Computed values

Crystal & Symmetry & System & Method & Remark & Highest-frequency Γ mode without LO–TO splitting [cm^-1] \\
\hline
CaAgZnSi2 & I-4m2 & - & r²SCAN & without LO-TO splitting & 457 \\
HgAl2Se2Te2 & C2 & - & HSE & without LO-TO splitting & 364 \\
LuAuO2 & R-3m & - & GGA-PBEsol & without LO-TO splitting & 663 \\
CdHg2MgTe4 & I-4 & - & MACE-MPA-0 (machine-learned potential) & without LO-TO splitting & 221 \\
WFe4 & I4/mmm & - & GGA-PBEsol & without LO-TO splitting & 304 \\
In2B2P3As & P-4m2 & - & HSE12s & without LO-TO splitting & 686 \\
HfTi2GaB & P4/mmm & - & GGA-PBEsol & without LO-TO splitting & 709 \\
LiCdInSe3 & Cm & -1.2% biaxial strain in the (001) plane & GGA-PBEsol & without LO-TO splitting & 386 \\